PET-OMAD-S (machine-learned potential) predicts that cubic Al$_{3}$Pb [Pm$\bar{3}$m] (remark: doubtful: the cell and its end members may not have kept one structure) has a mixing energy relative to Pb and Al in the Fm$\bar{3}$m structure of 278.1 meV per atom.